At the HSE06 level, Re on Si's site in beta-Si3N4 (P63/m) (remark: spin-orbit coupling matters here, and is left out; less sure for a partly filled d or f shell; a charge may not be stable; an unsure finite-size correction; the carriers may be the host's own; the host's gap may be too narrow) shows a transition level above valence band (-4/-5) of 5.76 eV and a transition level below conduction band (-4/-5) of 0.01 eV.